Computed values

Formula; Space group; Theory; Density of states within about 0.2 eV of the Fermi level [states/eV per atom]
Nb2CSn MAX phase; P63/mmc; r2SCAN; 0.412